{"formula": "monoclinic Ga3Al3P4As2", "sg": "#6", "case": "neutral Ga vacancy defect (VGa) (next to 4 P), pure-element reservoirs, 24-atom supercell", "xc": "MACE-MPA-0+D3(BJ) (machine-learned potential)", "formation energy [eV]": 3.44}
{"formula": "tetragonal Sr3Ru4Sn4", "sg": "#121", "case": "neutral Ru vacancy defect (VRu), pure-element reservoirs, 33-atom supercell", "xc": "optB88-vdW", "remark": "doubtful: it includes the strain energy of another functional's geometry", "formation energy [eV]": 0.61}
{"formula": "tetragonal Y2MnCuC", "sg": "#123", "case": "neutral Cu vacancy defect (VCu), pure-element reservoirs, 30-atom supercell", "xc": "DFT (PBEsol)", "remark": "not the ground state", "formation energy [eV]": 0.94}
{"formula": "orthorhombic NiAl3", "sg": "#47", "case": "neutral Al vacancy defect (VAl) (next to 10 Al and 2 Ni), Ni-rich limit, 32-atom supercell", "xc": "AM05", "remark": "doubtful: it includes the strain energy of another functional's geometry", "formation energy [eV]": 0.21}
{"formula": "tetragonal La12Y3Sc", "sg": "#123", "case": "neutral La vacancy defect (VLa) (site 3 of 5), pure-element reservoirs, 32-atom supercell", "xc": "r2SCAN+SOC", "remark": "doubtful: it includes the strain energy of another functional's geometry", "formation energy [eV]": 1.76}
{"formula": "orthorhombic ordered Cd0.5Hg0.5S0.5Te0.5", "sg": "#24", "case": "neutral Hg vacancy defect (VHg), pure-element reservoirs, 32-atom supercell", "xc": "N12", "remark": "doubtful: it includes the strain energy of another functional's geometry", "formation energy [eV]": 1.88}
{"formula": "monoclinic ordered Mg0.5Cd0.5S0.5Se0.5", "sg": "#6", "case": "neutral Se vacancy defect (VSe) (next to 3 Cd and 1 Mg), pure-element reservoirs, 32-atom supercell", "xc": "MACE-MPA-0+D3(BJ) (machine-learned potential)", "formation energy [eV]": 2.75}
{"formula": "tetragonal Ga2Sn2Bi", "sg": "#139", "case": "neutral Bi vacancy defect (VBi), pure-element reservoirs, 25-atom supercell", "xc": "r2SCAN meta-GGA", "formation energy [eV]": -0.27}
{"formula": "trigonal W2AgCuAl8", "sg": "#149", "case": "neutral W vacancy defect (VW) (next to 3 Ag and 9 Al), pure-element reservoirs, 36-atom supercell", "xc": "DFT-LDA", "remark": "doubtful: it includes the strain energy of another functional's geometry", "formation energy [eV]": 0.41}
{"formula": "rhombohedral In3Ga4P7", "sg": "#160", "case": "neutral Ga-on-P antisite (GaP) (site 7 of 7), pure-element reservoirs, 42-atom supercell", "xc": "DFT (PBEsol)", "remark": "doubtful", "formation energy [eV]": 2.15}
{"formula": "monoclinic ordered Zr0.5Ti0.5GeO4", "sg": "#8", "case": "neutral interstitial H (H_{i}), pure-element reservoirs, 36-atom supercell", "xc": "r2SCAN meta-GGA", "formation energy [eV]": 0.70}
{"formula": "In4Ga2P3Sb3", "sg": "C2", "case": "neutral P-on-In antisite (site 2 of 2), 24-atom cell, from the pure elements", "xc": "MACE-MPA-0 (machine-learned potential)", "formation energy [eV]": 1.45}
{"formula": "RbAsO2", "sg": "Pbcm", "case": "neutral As vacancy, 32-atom cell, from the pure elements", "xc": "PET-OMat-S (machine-learned potential)", "formation energy [eV]": 5.77}
{"formula": "monoclinic Si3CGe2", "sg": "#8", "case": "neutral Si vacancy defect (VSi) (site 2 of 3), pure-element reservoirs, 36-atom supercell", "xc": "PET-OMat-S (machine-learned potential)", "formation energy [eV]": 2.72}
{"formula": "tetragonal HfPdCu", "sg": "#129", "case": "neutral Cu vacancy defect (VCu), pure-element reservoirs, 24-atom supercell", "xc": "HSE06 hybrid DFT", "remark": "doubtful: it includes the strain energy of another functional's geometry", "formation energy [eV]": 1.49}
{"formula": "trigonal Mg2Ga", "sg": "#157", "case": "neutral Mg vacancy defect (VMg) (13-fold site), Ga-rich limit, 54-atom supercell", "xc": "HSE06 hybrid DFT", "remark": "doubtful: it includes the strain energy of another functional's geometry", "formation energy [eV]": 0.81}
{"formula": "tetragonal Sr3YZn4", "sg": "#123", "case": "neutral Zn vacancy defect (VZn) (8-fold site), pure-element reservoirs, 32-atom supercell", "xc": "AM05", "remark": "doubtful: it includes the strain energy of another functional's geometry", "formation energy [eV]": 0.51}
{"formula": "trigonal ordered Cd0.75Zn0.25S0.125Se0.875", "sg": "#156", "case": "neutral Cd vacancy defect (VCd) (site 4 of 6), pure-element reservoirs, 48-atom supercell", "xc": "DFT (PBEsol)", "formation energy [eV]": 3.03}
{"formula": "monoclinic ordered Sn0.5Si3.5C", "sg": "#8", "case": "neutral Si vacancy defect (VSi) (site 4 of 7), pure-element reservoirs, 30-atom supercell", "xc": "r2SCAN meta-GGA", "remark": "doubtful: a missing or small moment may come from starting with too little spin, or none", "formation energy [eV]": 3.74}
{"formula": "orthorhombic Sr2AuZn3", "sg": "#69", "case": "neutral Au self-interstitial (Au_{i}), pure-element reservoirs, 36-atom supercell", "xc": "r2SCAN meta-GGA", "formation energy [eV]": 0.18}
{"formula": "orthorhombic Sr5Au2Ga", "sg": "#69", "case": "neutral Sr vacancy defect (VSr) (4-fold site), pure-element reservoirs, 32-atom supercell", "xc": "HSE06 hybrid DFT", "remark": "doubtful: it includes the strain energy of another functional's geometry", "formation energy [eV]": 0.54}
{"formula": "YAu2GaAl", "sg": "P4/nmm", "case": "neutral Y vacancy, 30-atom cell, from the pure elements", "xc": "r2SCAN meta-GGA", "remark": "doubtful", "formation energy [eV]": 3.78}
{"formula": "orthorhombic ordered Cd0.25Hg0.25Zn0.5Te", "sg": "#38", "case": "neutral Cd vacancy defect (VCd), pure-element reservoirs, 32-atom supercell", "xc": "PET-OMat-S (machine-learned potential)", "formation energy [eV]": 2.01}
{"formula": "hexagonal Mn6Ga5", "sg": "#194", "case": "neutral interstitial H (H_{i}), Ga-rich limit, 44-atom supercell", "xc": "DFT (PBEsol)", "formation energy [eV]": 0.15}